Computed values

compound	system	method	remark	result
interstitial H in a non-crystalline In-Ga-Zn mixed oxide (In:Ga:Zn = 2:3:1 by moles of metal)	sample #6, 174 atoms	HSE06 + transition-state theory with r²SCAN prefactors	a learned potential made the glass; the activation energy is too high, to judge by measurements	log10 D_eff [cm²/s] (T = 100 °C, E_F = CBM, trapping at q = -1) -19.3; log10 D_eff [cm²/s] (T = 200 °C, E_F = CBM, trapping at q = -1) -15.6; log10 D_eff [cm²/s] (T = 300 °C, E_F = CBM, trapping at q = -1) -13.3; log10 D_eff [cm²/s] (T = 400 °C, E_F = CBM, trapping at q = -1) -11.6
gas-phase reaction InMe2(StBu) → InMe2(SH) + Me2C=CH2	-	PBE0-D3(BJ)	not checked against measurements	ΔS‡ (298 K, 1 bar), one step 42 J/(mol K)